DFT results

Calculations on nickel tantalate (NiTa2O6) [P-421m, no. 113] with r2SCAN meta-GGA yield an energy at which optical absorption first reaches 10 per micrometre of 3.500 eV, a power reflection coefficient at 589 nm of 17.49 %, a real part of the complex refractive index at 589 nm of 2.438, an optical extinction coefficient at a wavelength of 589 nm of 0.000, a real part of the complex refractive index at 193 nm of 2.016 and an optical extinction coefficient at a wavelength of 193 nm of 1.280.